B substituting for one Rh atom 4.5 Å beneath the stepped Rh(211) surface, B displaced from the lattice site after relaxation
functional: rev-vdW-DF2
perpendicular height of boron measured from the outermost atoms of the clean surface: -5.45 Å
B offset from the lattice site: 1.10 Å
r(B–nearest Rh): 2.06 Å
Bader net atomic charge Q(B): 0.30 e
maximal displacement magnitude among host atoms: 0.05 Å

transition state for inward diffusion of B at NiSi(111) with mixed Ni/Si termination, axes b < a < c, 1.3 B atoms/nm², between its most stable site on the surface and that up to 2.15 Å deep
functional: rev-vdW-DF2
perpendicular height of boron measured from the outermost atoms of the clean surface: -0.66 Å
r(B–nearest Si): 1.95 Å
r(B–nearest Ni): 2.03 Å
Bader net atomic charge Q(B): -1.20 e

Si-terminated tetragonal MoSi₂(112) with subsurface interstitial B, B in its lowest-energy position at 2.15–4.3 Å depth, 1.2 atoms nm⁻²
functional: rev-vdW-DF2
perpendicular height of boron measured from the outermost atoms of the clean surface: -2.94 Å
r(B–nearest Si): 2.00 Å
r(B–nearest Mo): 2.40 Å
Bader net atomic charge Q(B): -1.71 e

Co/Si-terminated CoSi₂(110) with one Si atom 1.9 Å below the surface replaced by B
functional: rev-vdW-DF2
perpendicular height of boron measured from the outermost atoms of the clean surface: -2.50 Å
B offset from the lattice site: 0.73 Å
r(B–nearest Co): 1.96 Å
r(B–nearest Si): 2.37 Å
Bader net atomic charge Q(B): -0.17 e
maximal displacement magnitude among host atoms: 1.06 Å

single B-for-Zr substitution 4.3 Å under the terminating Si plane of ZrSi₂(021), axes c < a < b, B relaxes off the site
functional: rev-vdW-DF2
remark: metastable, as a structure with a displaced host atom lies lower
perpendicular height of boron measured from the outermost atoms of the clean surface: -3.39 Å
B offset from the lattice site: 1.47 Å
r(B–nearest Si): 1.98 Å
r(B–nearest Zr): 2.42 Å
Bader net atomic charge Q(B): -1.41 e
maximal displacement magnitude among host atoms: 0.58 Å

single B-for-Nb substitution 4.1 Å under the terminating Si plane of NbSi₂(101̄2), B displaced from the lattice site after relaxation
functional: rev-vdW-DF2
remark: metastable, as the impurity lies lower away from the site
perpendicular height of boron measured from the outermost atoms of the clean surface: -3.70 Å
B offset from the lattice site: 1.29 Å
r(B–nearest Si): 2.01 Å
r(B–nearest Nb): 2.38 Å
Bader net atomic charge Q(B): -0.97 e
maximal displacement magnitude among host atoms: 0.42 Å

Sc-terminated ScSi(010) slab with B substituted at one Sc site 2.6 Å below the surface, axes c < a < b, B relaxes off the site
functional: rev-vdW-DF2
remark: metastable, as a structure with a displaced host atom lies over 1 eV lower
perpendicular height of boron measured from the outermost atoms of the clean surface: -3.53 Å
B offset from the lattice site: 1.65 Å
r(B–nearest Si): 2.16 Å
r(B–nearest Sc): 2.37 Å
Bader net atomic charge Q(B): -1.24 e
maximal displacement magnitude among host atoms: 0.37 Å

substitutional B (Ru site, 0.2 Å deep) in Ru/Si-terminated RuSi(110) (CsCl prototype), B displaced from the lattice site after relaxation
functional: rev-vdW-DF2
perpendicular height of boron measured from the outermost atoms of the clean surface: -0.73 Å
B offset from the lattice site: 1.97 Å
r(B–nearest Si): 2.04 Å
r(B–nearest Ru): 2.07 Å
Bader net atomic charge Q(B): -0.69 e
maximal displacement magnitude among host atoms: 1.07 Å

B in place of one Si atom 5.1 Å below the Si-terminated C49-TiSi2(021) surface, axes a < c < b
functional: rev-vdW-DF2
remark: the real surface would probably be partly covered by its own adatoms
perpendicular height of boron measured from the outermost atoms of the clean surface: -5.11 Å
B offset from the lattice site: 0.03 Å
r(B–nearest Si): 2.31 Å
r(B–nearest Ti): 2.62 Å
Bader net atomic charge Q(B): -0.84 e
maximal displacement magnitude among host atoms: 0.22 Å

subsurface B_i in RuAl(100) (Al termination), B in its lowest-energy position at 2.15–4.3 Å depth, 1.4 atoms nm⁻²
functional: rev-vdW-DF2
perpendicular height of boron measured from the outermost atoms of the clean surface: -4.22 Å
r(B–nearest Al): 1.96 Å
r(B–nearest Ru): 2.06 Å
Bader net atomic charge Q(B): -0.98 e

transition state for inward diffusion of B at CoSi(100) with mixed Co/Si termination, 1.3 boron atoms nm⁻², on the path linking the energetically preferred shallow (≤ 2.15 Å) and deeper (2.15–4.3 Å) subsurface positions
functional: rev-vdW-DF2
remark: the saddle leads to a state with a displaced host atom
perpendicular height of boron measured from the outermost atoms of the clean surface: -3.22 Å
r(B–nearest Co): 1.97 Å
r(B–nearest Si): 1.98 Å
Bader net atomic charge Q(B): -0.99 e

the transition state for diffusion of B into the Cu(111) surface, 2.0 B atoms/nm², between its most stable site up to 2.15 Å deep and that 2.15 to 4.3 Å deep
functional: rev-vdW-DF2
perpendicular height of boron measured from the outermost atoms of the clean surface: -1.05 Å
r(B–nearest Cu): 2.01 Å
Bader net atomic charge Q(B): -0.12 e

B in place of one Ti atom 2.2 Å below the TiN(100) surface, B displaced from the lattice site after relaxation
functional: rev-vdW-DF2
remark: run without spin, though it may be magnetic
perpendicular height of boron measured from the outermost atoms of the clean surface: -1.61 Å
B offset from the lattice site: 0.95 Å
r(B–nearest N): 1.47 Å
Bader net atomic charge Q(B): 2.01 e
maximal displacement magnitude among host atoms: 0.32 Å

TS for inward diffusion of B at Ta(110), 1.6 B atoms per nm², between the lowest-energy surface and subsurface (depth ≤ 2.15 Å) sites
functional: rev-vdW-DF2
perpendicular height of boron measured from the outermost atoms of the clean surface: -0.31 Å
r(B–nearest Ta): 2.12 Å
Bader net atomic charge Q(B): -1.18 e

B substituting for one Mo atom at a depth of 5.2 Å in Mo(111)
functional: rev-vdW-DF2
perpendicular height of boron measured from the outermost atoms of the clean surface: -5.58 Å
B offset from the lattice site: 0.70 Å
r(B–nearest Mo): 2.32 Å
Bader net atomic charge Q(B): -0.68 e
maximal displacement magnitude among host atoms: 0.14 Å

B in place of one Ti atom 1.3 Å below the Al-terminated γ-TiAl(110) surface, indices of the four-atom cell
functional: rev-vdW-DF2
remark: metastable, as a structure with a displaced host atom lies lower
perpendicular height of boron measured from the outermost atoms of the clean surface: -0.72 Å
B offset from the lattice site: 0.59 Å
r(B–nearest Al): 2.42 Å
r(B–nearest Ti): 2.69 Å
Bader net atomic charge Q(B): -1.65 e
maximal displacement magnitude among host atoms: 0.23 Å

B in place of one Ru atom 0.3 Å below the Ru(10-11) surface
functional: rev-vdW-DF2
perpendicular height of boron measured from the outermost atoms of the clean surface: -0.82 Å
B offset from the lattice site: 0.57 Å
r(B–nearest Ru): 2.22 Å
Bader net atomic charge Q(B): -0.16 e
maximal displacement magnitude among host atoms: 0.13 Å

B-substituted tetragonal WSi₂(112) (Si-terminated, one Si → B, site depth 4.4 Å)
functional: rev-vdW-DF2
perpendicular height of boron measured from the outermost atoms of the clean surface: -4.55 Å
B offset from the lattice site: 0.20 Å
r(B–nearest Si): 2.41 Å
r(B–nearest W): 2.49 Å
Bader net atomic charge Q(B): -0.51 e
maximal displacement magnitude among host atoms: 0.34 Å

B in place of one W atom in the top plane of the W(100) surface, B relaxes off the site
functional: rev-vdW-DF2
perpendicular height of boron measured from the outermost atoms of the clean surface: -0.79 Å
B offset from the lattice site: 0.83 Å
r(B–nearest W): 2.27 Å
Bader net atomic charge Q(B): -0.86 e
maximal displacement magnitude among host atoms: 0.29 Å

transition state for inward diffusion of B at Al₃Sc(111) with mixed Al/Sc termination, 1.1 B atoms per nm², between the lowest-energy surface and subsurface (depth ≤ 2.15 Å) sites
functional: rev-vdW-DF2
perpendicular height of boron measured from the outermost atoms of the clean surface: -0.85 Å
r(B–nearest Al): 2.10 Å
r(B–nearest Sc): 2.35 Å
Bader net atomic charge Q(B): -2.05 e

B in place of one Ta atom 0.8 Å below the Si-terminated TaSi2(10-12) surface, B relaxes off the site
functional: rev-vdW-DF2
remark: a host atom moved far off its site; metastable, as the impurity lies lower away from the site
perpendicular height of boron measured from the outermost atoms of the clean surface: -1.01 Å
B offset from the lattice site: 1.09 Å
r(B–nearest Si): 2.02 Å
Bader net atomic charge Q(B): -1.55 e
maximal displacement magnitude among host atoms: 1.27 Å